Simulation summary

We ran GGA-PBEsol on Pb2ZrTiO6 (R3m) and found that its E − E(I4mm) is -0.90 meV per atom.